Simulation summary

With r2SCAN, we obtain for hexagonal intermetallic Pd2ZrSn in P63/mmc, #194 a permittivity at 633 nm (ε1) of 12 and a permittivity at 633 nm (ε2) of 13.